DFT results

crystal, system, theory, remark, transition level above valence band of 4H-SiC (0/-1) [eV]
substitutional S on the C site near the SiO2/4H-SiC(11-20) interface, 2.2 Å into the 4H-SiC from interface 1, HISS, one site in one model; one charge is only metastable; the same calculation in HSE06 missed its lab check, 4.03